DFT results

rev-vdW-DF2 run on clean TiN(100), band of the Mo-O stretch of O bonded to Mo and Ti (the higher in wavenumber of 2 such; one mode per cell) at the reacting site after the step MoO2Cl2 → MoO2Cl* + Cl*, cell covering 1.2 square nanometres (remark: not checked against measurements; the product may have lower forms) finished: per-cell infrared absorption intensity for light polarized normal to the surface = 12 km/mol
DFT (PBEsol) run on SiO₂(101) (α-cristobalite, 4.9 single silanols/nm²), band of the bend of OH bonded to Si (mixed with the Si-O stretch of OH bonded to Si; motion of the slab's own bonds; one mode per cell) at the reacting site before the step O-H* + Si(nPr)Cl3 → O-SiCl3* + C3H8, cell covering 1.6 square nanometres (remark: not checked against measurements) finished: per-cell infrared absorption intensity for light polarized normal to the surface = 11 km/mol
DFT (PBEsol) run on clean InP(110), band of the symmetric Si-C stretch of CH3 bonded to Si (one mode per cell) at the reacting site after the step SiMe3(NMe2) → SiMe3* + NMe2*, cell covering 1.5 square nanometres (remark: not checked against measurements; the product may have lower forms; rough, from few k-points) finished: IR band intensity per simulation cell (sum over both field directions parallel to the surface) = 36 km/mol
r²SCAN+rVV10 run on hydroxylated hexagonal La2O3(0001), with 10.0 OH per nm², band of the symmetric La-O stretch of OH bonded to Hf and two La (one mode per cell) at the reacting site after the step O-H* + O-HfCl3* → (O)2HfCl2* + HCl (earlier: HfCl4 binds at O-H and loses Cl as HCl), 1.2 nm² cell (remark: not checked against measurements; one of several forms of this termination; the product may have lower forms; less sure, as it couples to atoms that were held) finished: per-cell infrared absorption intensity for light polarized normal to the surface = 2.1 km/mol
r²SCAN+rVV10 run on Ir(111) with no preadsorbed species, band of the rock of CH3 bonded to N (the 3rd highest in wavenumber of 3 such; one mode per cell) at the reacting site before the step NMe2* + H* → HNMe2 (earlier: HNMe2 dissociates at a bond to H), cell covering 1.0 square nanometres (remark: not checked against measurements) finished: per-cell infrared absorption intensity for light polarized normal to the surface = 0.0 km/mol
DFT (PBEsol) run on hydroxylated (1̄11) face of monoclinic-phase HfO₂ with singly coordinated OH at 2.3 nm⁻² and bridging OH at 2.3 nm⁻², band of the antisymmetric Ti-Cl stretch of Cl bonded to Hf and Ti (mixed with the antisymmetric Hf-O stretch of OH bonded to two Hf; one mode per cell) at the reacting site after the step O-H* + TiCl4 → O-TiCl3* + HCl, cell covering 1.3 square nanometres (remark: not checked against measurements; the product may have lower forms; less sure, as it couples to atoms that were held; rough, from few k-points) finished: IR band intensity per simulation cell (sum over both field directions parallel to the surface) = 12 km/mol
DFT (PBEsol) run on hydroxylated alpha-Al₂O₃ (0001) carrying 15.3 × 10¹⁴ bridging OH/cm², band of the bend of OH bonded to two Al (mixed with the Al-O stretch of O bonded to two Al and Zn; the 3rd highest in wavenumber of 4 such; 4 modes per cell) at the reacting site after the step O-SiMe3* + ZnEt2 → O-ZnEt* + SiMe3Et (earlier: SiMe3(NMe2) binds at O-H and loses NMe2 as HNMe2), cell covering 1.4 square nanometres (remark: not checked against measurements; another conformer than in r2SCAN+rVV10; the product may have lower forms; less sure, as it couples to atoms that were held; rough, from few k-points) finished: IR band intensity per simulation cell (sum over both field directions parallel to the surface) = 880 km/mol
DFT (PBEsol) run on Mo(110) with no preadsorbed species, band of the skeletal bend at CH bonded to two C and two Mo (mixed with the Mo-C stretch of CH bonded to two C and Mo; the lower in wavenumber of 2 such; 2 modes per cell) at the reacting site after the step aniline → NHPh* + H* (aniline dissociates at a bond to H), cell covering 1.1 square nanometres (remark: not checked against measurements; the product may have lower forms) finished: per-cell infrared absorption intensity for light polarized normal to the surface = 0.0 km/mol